| crystal | space group | system | functional | remark | result |
|---|---|---|---|---|---|
| slab model of the antipolar orthorhombic Pbca ZrO2 (100) surface (free-standing, 6 cation layers) | - | reference cell for hkl: 10.1 × 5.3 × 5.1 Å, adsorbate loading per face: 4 H2O per 27 Å² | r2SCAN+rVV10 | not checked against measurements; the bare film is only metastable; some molecules are loosely bound and turn easily; sensitive to the arrangement of H | change in ionisation energy from the bare film (from the bulk band edge, mean of both faces) 0.17 eV |
| amorphous Ga-Zn oxide (Ga:Zn = 1:2) | - | H atom (neighbours Ga at 1.54 Å (which has 3 O); nearest O at 2.68 and 2.73 Å; H at 2.07 Å) at an O vacancy holding two H (charge 0; as two H on metals; the missing O was bonded to 1 Ga and 3 Zn; nearest metals Zn at 2.0 Å, Ga at 2.2 Å, Zn at 2.3 Å, Zn at 2.3 Å and Ga at 3.3 Å) | LAK on r2SCAN geometries | such values missed their lab check, which had only other elements; a learned potential made the glass | quadrupole coupling C_Q of ²H 0.088 MHz; field-gradient asymmetry η 0.04 |
| tetragonal tantalum trialuminide | I4/mmm | defect pair of the N interstitial and a vacancy on the Al sublattice (N(i)–V(Al)), vacancy on the 4d Al site of the D0₂₂ structure | r2SCAN + defect scattering theory | not checked against measurements; only the initial slope, as a whole at.% may add far less; spin-orbit coupling would change it | residual resistivity in the dilute limit (averaged over directions) 232 μΩ cm per at.%; residual resistivity in the dilute limit (along a) 258 μΩ cm per at.%; residual resistivity in the dilute limit (along c) 178 μΩ cm per at.% |
| the aqueous cleavage of the Ga-As bond of Ga(OH)2(H2O)-AsH2 (a cluster model of GaAs) by HF | - | 2 further explicit waters, etchant at 1 mol/L, a path on which the metal first binds the new group | r2SCAN-D4/SMD//B3LYP-D4 | this method missed its lab check; the change with temperature is unreliable; the metal has fewer neighbors than in many solids, so may react far more easily than its film; the metal may hold too few waters; ωB97M-V's barriers on metals are below measured ones | log10 of the Eyring rate per bond in s⁻¹ (80 °C, 1 mol/L of etchant) 3.0 |
| gas-phase protolysis Ti(N(CH3)2)3Cp + HCOOH → Ti(N(CH3)2)2(HCOO)Cp + HN(CH3)2 | - | - | ωB97M-V//ωB97X-D3(BJ) | this method missed its lab check on transition metals' reaction enthalpies | reaction enthalpy at 298 K -78.1 kJ/mol; Gibbs energy of reaction at 100 °C and 1 bar -72.8 kJ/mol; Gibbs energy of reaction at 200 °C and 1 bar -71.8 kJ/mol; Gibbs energy of reaction at 300 °C and 1 bar -70.9 kJ/mol; Gibbs energy of reaction at 400 °C and 1 bar -70.0 kJ/mol |
| gas-phase ligand exchange Ti(CH3)CpCl2 + Al(CH3)3 → Ti(CH3)2CpCl + Al(CH3)2Cl | - | - | ωB97X-D3(BJ) | - | transition-state entropy at 298 K and 1 bar (relative to the separated reactants, singlet path, step 1 of 2) -206.7 J/(mol K); zero-point contribution to the transition-state enthalpy (relative to the separated reactants, singlet path, step 1 of 2) 9.5 kJ/mol |
| amorphous In-Ga-Zn-O (In:Ga:Zn = 3:2:1) | - | In atom (bonded to 5 O; to 6 O without the defect; 2.36 Å from the defect) at an O vacancy (charge 0; the missing O was bonded to 3 In and 1 Ga; nearest metals In at 1.9 Å, In at 2.1 Å, In at 2.4 Å, Ga at 2.4 Å and Ga at 3.7 Å) | HSE06 on r2SCAN geometries | such values missed their lab check, which had only other elements; a learned potential made the glass; it may ionize in a larger cell | quadrupole coupling C_Q of ¹¹⁵In 244 MHz |
| amorphous In-Ga-Zn-O (In:Ga:Zn = 2:1:3) | - | O atom (bonded to 1 Ga and 3 Zn; to 4 Zn without the defect; 1.74 Å from the defect) at an O vacancy (charge +2; the missing O was bonded to 2 Ga and 1 Zn; nearest metals Ga at 1.4 Å, Zn at 2.2 Å, Ga at 2.5 Å, Zn at 2.7 Å and Zn at 2.8 Å) | LAK on r2SCAN geometries | such values missed their lab check; a learned potential made the glass; includes a lasting rearrangement of the glass | quadrupole coupling C_Q of ¹⁷O 4.51 MHz |
| reaction Si3H8* → SiH3SiH2* + SiH3* on Ni-terminated δ-Ni2Si(100) (axes b < a < c) precovered with 2.9 PF3 per nm² | - | surface cell area 1.05 nm² | optB88-vdW//rev-vdW-DF2 | the same calculation in rev-vdW-DF2 missed its lab check on clean surfaces' barriers; the layer rearranges into a higher form than its reference, and a lower one may exist; an adsorbate has partly split; it may split as it lands; the barrier may be too low, as DFT didn't follow the whole path | activation barrier from the adsorbed reactant 0.30 eV |
| alpha-gallium nitride | - | defect pair of Ga-site Mg and the F interstitial (Mg(Ga)–F(i)), charge -1, spin 1/2, about Cs symmetry, nucleus: Mg with 1 F at 1.85 Å and 3 N at 2.00 to 2.04 Å, part of the defect, 2.88 Å from the atom with the most spin | PBEsol on HSE06 geometries | - | quadrupole coupling eQVzz/h of ²⁵Mg 21.9 MHz; net spin on the atom (in its Voronoi cell) 0.003 electrons |
| Fe at the Σ11 (113)[1-10] symmetric tilt grain boundary of fcc Cu | - | areal solute density 1/0.85 nm⁻² | PBEsol | only its sign in r2SCAN was checked against measurements | Rice-Wang change in the work of separation per solute atom (negative if embrittling) (solute left where the cleavage finds it) 0.39 eV |
| CH3CH(CH2)CH3 elimination from surface Al(CH3CH(CH2)CH3)2 leaving Al(CH3CH(CH2)CH3)* and adsorbed CH3CH(CH2)CH3 on Al-terminated NiAl(100) | - | - | harmonic transition-state theory on rev-vdW-DF2 | this method missed its lab check on barriers; the saddle has no imaginary mode on a rigid slab; the barrier may be too low, as DFT didn't follow the whole path | log10 of the forward rate constant in s⁻¹ (200 °C) 10.9; log10 of the forward rate constant in s⁻¹ (300 °C) 11.2; log10 of the forward rate constant in s⁻¹ (400 °C) 11.5; log10 of the backward rate constant in s⁻¹ (300 °C, per site at unit coverages) 3.7 |